DFT results

InSe (indium monoselenide), isolated sheet by DFT (PBE) → calculated band-gap energy 1.5 eV
HfZrS3Se in P3m1, +2.4% biaxial strain in the (0001) plane by GW (G0W0@PBE) → calculated band-gap energy 1.4 eV
GaBP2 in P3m1, under biaxial strain of +1% in the (0001) plane, other dimensions fixed by GW (G0W0@PBEsol) → calculated band-gap energy 1.1 eV
MgSn2ZnO4 in P4mm, on the lattice of CdSn2ZnO4 by DFT-LDA → calculated band-gap energy 1.4 eV